We ran HSE06 on trigonal La2LuScO6 (11-20) (P3m1) (3.7 Å thick) and found that its ionization energy is 4.8 eV.

When the (100) surface of Mg2C3 (C2/m) (18.6 Å film) is calculated with N12-SX, the ionization energy is 4.2 eV.